According to DFT-r2SCAN, an O atom (neighbours Ga at 1.82 Å (which has 4 O), Zn at 1.95 Å (4 O), In at 2.10 Å (6 O); 3.83 Å from the defect) at an O vacancy holding one H (charge -1; as H on metal; the missing O was bonded to 1 In and 2 Ga; nearest metals Ga at 1.8 Å, In at 2.4 Å, Ga at 2.8 Å, In at 3.4 Å and Ga at 3.5 Å) in amorphous In-Ga-Zn oxide (In:Ga:Zn = 3:2:1) (remark: not checked against measurements; a learned potential made the glass; it may ionize in a larger cell; metals trap two of the electrons, and in HSE06 such forms are almost never as stable as charge +1; without the cell's charged background, about 0.2 eV higher per unit of positive charge; with the core hole its sign may differ) has an initial-state O 1s core-level binding energy shift relative to the O average in the defect-free film of 0.02 eV and a change in the atom's initial-state O 1s binding energy on introducing the defect of -0.37 eV.

According to DFT-r2SCAN, an O atom (bonded to 1 In, 1 Ga and 2 Zn; 3.13 Å from the defect) at an O vacancy (charge 0; the missing O was bonded to 2 In and 1 Ga; nearest metals In at 1.4 Å, In at 2.3 Å, Ga at 2.4 Å, In at 3.1 Å and Zn at 3.2 Å) in non-crystalline InGaZnO$_{4}$ formed by cooling at 3 kelvin per picosecond (remark: not checked against measurements; a learned potential made the glass; with the core hole its sign may differ) has an initial-state O 1s core-level binding energy shift relative to the O average in the defect-free film of -0.03 eV and a change in the atom's initial-state O 1s binding energy on introducing the defect of 0.09 eV.

According to DFT-r2SCAN, an O atom (bonded to 2 In and 1 Zn; 3.37 Å from the defect) at an O vacancy with one H 3.7 Å away (charge -1; as H on metal; the missing O was bonded to 1 In and 2 Zn; the metals nearest to the vacant site are Zn at 1.7 Å, In at 1.8 Å, Zn at 1.8 Å, Zn at 3.0 Å and In at 3.4 Å) in amorphous indium zinc oxide with an atomic In:Zn ratio of 2:1 (remark: not checked against measurements; a learned potential made the glass; it may ionize in a larger cell; metals trap two of the electrons, and in HSE06 such forms are almost never as stable as charge +1; without the cell's charged background, about 0.2 eV higher per unit of positive charge; with the core hole its sign may differ) has an initial-state O 1s core-level binding energy shift relative to the O average in the defect-free film of -0.32 eV and a change in the atom's initial-state O 1s binding energy on introducing the defect of 0.12 eV.

At the DFT-r2SCAN level, an O atom (bonded to 1 Ga and 3 Zn; 3.39 Å from the defect) at an O vacancy (charge 0; the missing O was bonded to 3 Ga; nearest metals Ga at 1.4 Å, Ga at 2.2 Å, Ga at 2.8 Å, Zn at 3.3 Å and Ga at 3.3 Å) in amorphous gallium zinc oxide with an atomic Ga:Zn ratio of 2:1 (remark: not checked against measurements; a learned potential made the glass; with the core hole its sign may differ) shows an initial-state O 1s core-level binding energy shift relative to the O average in the defect-free film of 0.22 eV and a change in the atom's initial-state O 1s binding energy on introducing the defect of -0.19 eV.

According to DFT-r2SCAN, an O atom (bonded to 3 In; 3.35 Å from the defect) at interstitial H (charge -1; as H on metal; nearest metals In at 1.8 Å, In at 2.0 Å, In at 3.1 Å, In at 3.2 Å and In at 3.2 Å) in In$_{2}$O$_{3}$ in the amorphous state (remark: not checked against measurements; a learned potential made the glass; usually not the lowest form at this charge; without the cell's charged background, about 0.2 eV higher per unit of positive charge; with the core hole its sign may differ) has an initial-state O 1s core-level binding energy shift relative to the O average in the defect-free film of -0.47 eV and a change in the atom's initial-state O 1s binding energy on introducing the defect of -0.07 eV.

At the DFT-r2SCAN level, an O atom (bonded to 3 Ga and 1 Zn; 3.95 Å from the defect) at interstitial H (charge +1; as a hydroxyl; nearest metals Ga at 2.4 Å, Zn at 2.5 Å, In at 2.6 Å, In at 2.8 Å and Zn at 3.4 Å) in amorphous multicomponent oxide with In, Ga and Zn cations in a mole ratio of 1:4:1 (remark: not checked against measurements; a learned potential made the glass; without the cell's charged background, about 0.2 eV higher per unit of positive charge; with the core hole its sign may differ) shows an initial-state O 1s core-level binding energy shift relative to the O average in the defect-free film of 0.43 eV and a change in the atom's initial-state O 1s binding energy on introducing the defect of 0.07 eV.

At the DFT-r2SCAN level, an O atom (bonded to 3 Ga; 3.68 Å from the defect) at interstitial H (charge -1; as H on metal; nearest metals Ga at 1.5 Å, Ga at 2.6 Å, Ga at 3.4 Å, Ga at 3.4 Å and Ga at 3.5 Å) in Ga$_{2}$O$_{3}$ in the amorphous state (remark: not checked against measurements; a learned potential made the glass; usually not the lowest form at this charge; without the cell's charged background, about 0.2 eV higher per unit of positive charge; with the core hole its sign may differ) shows an initial-state O 1s core-level binding energy shift relative to the O average in the defect-free film of -0.21 eV and a change in the atom's initial-state O 1s binding energy on introducing the defect of 0.09 eV.

According to DFT-r2SCAN, an O atom (bonded to 4 Zn; 3.07 Å from the defect) (the higher in shift of 2 such) at interstitial H (charge -1; as H on metal; nearest metals Zn at 1.6 Å, Zn at 1.7 Å, Zn at 2.8 Å, Zn at 3.1 Å and Zn at 3.2 Å) in amorphous gallium zinc oxide with an atomic Ga:Zn ratio of 1:5 (remark: not checked against measurements; a learned potential made the glass; usually not the lowest form at this charge; includes a lasting rearrangement of the glass; without the cell's charged background, about 0.2 eV higher per unit of positive charge; with the core hole its sign may differ) has an initial-state O 1s core-level binding energy shift relative to the O average in the defect-free film of -0.04 eV and a change in the atom's initial-state O 1s binding energy on introducing the defect of 0.06 eV.